Computed values

According to DFT (r2SCAN), an extra Co atom in amorphous Hf2Si2O5N2 (charge +1, Fermi level at mid-gap, mean over cells' lowest sites) (remark: not checked against measurements; a learned potential made the glass) has a formation energy in the Co-rich limit (bulk Co reference) of 1.40 eV and an E_sol (ref. free Co atom) of -3.23 eV.
According to HSE06 on r2SCAN+rVV10 geometries, a bilayer of GaSe-type GaInS2 (S-In-Ga-S from the bottom) on GaSe-type GaInS2 (S-Ga-In-S from the bottom) in AbbA BaaB stacking (sites lettered from the bottom, anions in capitals) (remark: not checked against measurements) has a calculated E_g of 2.5 eV.